DFT results

KCr2F7 [Imma] was studied in r2SCAN+U, where its theoretical band gap equals 2.37 eV. GeP2 [Pbam] was studied in DFT-r2SCAN, where its theoretical band gap equals 1.31 eV.